Q: What does DFT (PBEsol) give for fluorite-type PtSn2 (lattice fixed to that of PtIn2)?
A: The mean distance to the nearest neighbour is 2.760 Å and the mean distance from the Sn site to its 4 nearest neighbours is 2.760 Å.

Task: estimate the DFT (r2SCAN) result for an isolated sheet of bismuth telluride.
Answer: mean distance to the nearest neighbour 3.105 Å, height between the outermost atoms 7.529 Å, lattice constant a 4.407 Å and mean distance from the Bi site to its 6 nearest neighbours 3.168 Å

Task: estimate the DFT (PBEsol) result for InLi3 (I4/mmm) (lattice fixed to that of Li3Al).
Answer: mean distance to the nearest neighbour 2.837 Å and mean distance from the In site to its 12 nearest neighbours 2.865 Å

Task: estimate the DFT (PBE) result for rubidium hydroxide (P2_1/m) (+1.6% equibiaxial strain in (001), other strain components zero).
Answer: mean distance to the nearest neighbour 1.577 Å, shortest distance from O to its first shell of neighbours 0.973 Å and longest distance from O to its first shell of neighbours 0.973 Å

Q: What does DFT (r2SCAN) give for HfO8Ti3 (Cmmm) (lattice fixed to that of HfZr3O8)?
A: The mean distance to the nearest neighbour is 2.181 Å and the mean distance from the Ti site to its 8 nearest neighbours is 2.188 Å.

Q: What does DFT (PBE) give for CuGaW2O8 (P2) (-3% uniaxial strain along [100], other dimensions held)?
A: The mean distance to the nearest neighbour is 1.896 Å, the shortest distance from O to its first shell of neighbours is 1.823 Å and the longest distance from O to its first shell of neighbours is 2.201 Å.

Task: estimate the DFT (PBEsol) result for SnSi3 (P-4m2) (on the lattice of GeSi3).
Answer: mean distance to the nearest neighbour 2.336 Å and mean distance from the Sn site to its 4 nearest neighbours 2.463 Å

Task: estimate the DFT (PBEsol) result for a sheet of Bi2SeTe2.
Answer: mean distance to the nearest neighbour 3.001 Å, height between the outermost atoms 7.371 Å, lattice constant a 4.265 Å and mean distance from the Bi site to its 6 nearest neighbours 3.082 Å

Q: What does rev-vdW-DF2 give for AlN2P (P3m1) (lattice fixed to that of AlBN2)?
A: The mean distance to the nearest neighbour is 1.774 Å and the mean distance from the P site to its first shell of neighbours is 1.858 Å.

Task: estimate the rev-vdW-DF2 result for carbon (Fmmm) (+2% axial strain along [100] at fixed cross-section).
Answer: mean distance to the nearest neighbour 1.427 Å, shortest distance from C to its first shell of neighbours 1.427 Å and longest distance from C to its first shell of neighbours 1.443 Å

Task: estimate the DFT (PBEsol) result for GeSi6C7 (R3m) (on the lattice of SnSi6C7).
Answer: mean distance to the nearest neighbour 1.925 Å and mean distance from the Ge site to its 4 nearest neighbours 1.972 Å

Task: estimate the DFT (PBE) result for an isolated sheet of NiS5V2.
Answer: mean distance to the nearest neighbour 2.266 Å, height between the outermost atoms 4.087 Å, lattice constant a 3.194 Å, lattice constant b 14.57 Å and mean distance from the V site to its 8 nearest neighbours 2.451 Å

Task: estimate the DFT (LDA) result for an isolated sheet of SeSnTe.
Answer: mean distance to the nearest neighbour 2.839 Å, height between the outermost atoms 4.030 Å, lattice constant a 3.631 Å and mean distance from the Sn site to its 6 nearest neighbours 2.918 Å

Q: What does DFT (PBEsol) give for Cu7InO4 (P2/m) (+2% axial strain along [001] at fixed cross-section)?
A: The mean distance to the nearest neighbour is 1.902 Å, the shortest distance from Cu to its first shell of neighbours is 1.835 Å and the longest distance from Cu to its first shell of neighbours is 1.881 Å.

Task: estimate the DFT (PBE) result for CdMg3O4 (Pm-3m) (-1.5% equibiaxial strain in (111), other strain components zero).
Answer: mean distance to the nearest neighbour 2.196 Å, shortest distance from Cd to its first shell of neighbours 2.196 Å and longest distance from Cd to its first shell of neighbours 2.196 Å

Task: estimate the DFT (LDA) result for AlNi2 (P-3m1) (+2% equibiaxial strain in (11-20), other strain components zero).
Answer: mean distance to the nearest neighbour 2.398 Å, shortest distance from Ni to its first shell of neighbours 2.360 Å and longest distance from Ni to its first shell of neighbours 2.984 Å